First-principles data

crystal; symmetry; system; method; remark; result
TaW3S3Se5; Pm; neutral W vacancy (next to 1 S and 5 Se), 24-atom supercell, referenced to the pure elements; r2SCAN+rVV10; -; formation energy 4.83 eV
Sr8Pd5Au; I-4; -; vdW-DF-cx; doubtful: it includes the strain energy of another functional's geometry; E_form -0.57 eV per atom